DFT results

Calcium replacing aluminum neighboring germanium replacing aluminum in alpha-Al2O3 (R-3c) (in its lowest form at each charge) was studied in HSE (remark: the supercell may bias an open shell's anisotropy; not checked against measurements), where its strain derivative of the defect formation energy, dE_f/dε, for biaxial tension in the (001) plane, q = +1, EF at the VBM equals -302 meV/%, its minimum ∂E_form/∂ε over orientations, uniaxial tension along [100] with lateral relaxation, charge state +1, Fermi level at Ev equals -137 meV/% and its max. dE_f/dε over orientations (uniaxial stress ∥ [100], tensile ε > 0, q = +1, EF = E_VBM) equals -86 meV/%.